Simulation summary

We ran r2SCAN on CoRuAs6 [C2/m] and found that its V_zz(Co) is 0.67 ×10²¹ V/m², its quadrupole asymmetry parameter for cobalt is 0.73, its magnitude of C_Q(Co) is 6.76 MHz, its maximum cobalt nuclear quadrupole resonance (NQR) frequency is 1.37 MHz, its V_zz(Ru) is 7.13 ×10²¹ V/m² and its quadrupole asymmetry parameter for ruthenium is 0.25.
We ran r2SCAN on In₂La₅Ge [Pbam, no. 55] and found that its magnitude of C_Q(Ge) is 27.7 MHz and its maximum germanium nuclear quadrupole resonance (NQR) frequency is 4.48 MHz.
We ran r2SCAN on AlGa₂Mg₅ [P6₃/mmc, no. 194] and found that its width of the energy range where the principal components of Re ε differ in sign is 0.00 eV and its average imaginary part of the interband relative permittivity (800–2500 nm) is 47.
We ran r²SCAN+rVV10 on Sb₅Se [Imm2, no. 44] and found that its worst-axis resistivity scaling figure of merit ρ_0 × λ is 67.3 ×10⁻¹⁶ Ω m².
When Al₁₀Ru₂Mg [Cmcm, no. 63] is calculated with r2SCAN, the ruthenium 4d occupation number per atom is 7.7, the normalized first moment of the occupied Ru 4d projected density of states about E_F is -2.81 eV, the aluminum 3p occupation number per atom is 2.2 and the normalized first moment of the occupied Al 3p projected density of states about E_F is -4.01 eV.
When AgPd₆Ba₁₂ [Im-3, no. 204] is calculated with r2SCAN, the magnetic moment on the barium atom is 0.04 μB.
We ran r2SCAN on Ir₅NiMg₂B₂ [P4/mbm, no. 127] and found that its calculated bandgap energy is 0.00 eV.
When Bi₄Rh [P4/nbm, no. 125] is calculated with r²SCAN+rVV10, the worst-axis resistivity scaling figure of merit ρ_0 × λ is 18.0 ×10⁻¹⁶ Ω m².
We ran r2SCAN on MnNi3 [C2/m] and found that its net magnetic moment μ is 1.44 Bohr magnetons per atom. When MnNi3 (Cu3Au(L1_2) type, ordered, Pm-3m) is measured, the saturation moment per atom is 1.1 μB (extrapolated to 0 K, highest reported value).
When AgTl₂ICl₄ [P2/m, no. 10] is calculated with HSE06, the calculated lowest direct bandgap is 2.64 eV, the calculated SOC-corrected band gap is 2.29 eV and the calculated lowest direct energy gap with spin–orbit effects is 2.57 eV.
When LiYb2Fe2N3 [C2/c] is calculated with HSE06, the calculated bandgap energy is 0.63 eV.
We ran r2SCAN on Li8NpS6 [R-3] and found that its hull distance is 0.0 meV/atom, its cohesion energy is 3.91 eV atom⁻¹, its ρ is 3.10 g/cm³ and its E_form (SOC) is -1.593 eV atom⁻¹.
We ran r²SCAN+rVV10 on Cd₂Ba₅Sb₄O₂ [C2/m, no. 12] and found that its hull distance is 0.0 meV/atom, its cohesion energy is 3.92 eV atom⁻¹, its ρ is 6.20 g/cm³ and its E_form (SOC) is -1.562 eV atom⁻¹.
When ZnSr₂Ge [P2₁/m, no. 11] is calculated with r2SCAN, the V_zz(Zn) is 11.8 ×10²¹ V/m², the quadrupole asymmetry parameter for zinc is 0.19, the magnitude of C_Q(Zn) is 34.9 MHz, the maximum zinc nuclear quadrupole resonance (NQR) frequency is 10.4 MHz, the V_zz(Ge) is -2.22 ×10²¹ V/m² and the quadrupole asymmetry parameter for germanium is 0.26.
When WLaON₂ [P2₁/c, no. 14] is calculated with r2SCAN, the total DOS at the Fermi energy calculated with SOC is 0.13 per eV per atom and the E_coh (SOC) is 6.61 eV atom⁻¹.
We ran r2SCAN on Ga₂PtPdLa [P4/nmm, no. 129] and found that its imaginary part of the interband dielectric function at 0.5 eV is 72, its imaginary part of the interband dielectric function at 0.75 eV is 57, its imaginary part of the interband dielectric function at 1 eV is 45, its imaginary part of the interband dielectric function at 1.25 eV is 26, its imaginary part of the interband dielectric function at 1.5 eV is 17 and its imaginary part of the interband dielectric function at 2 eV is 12.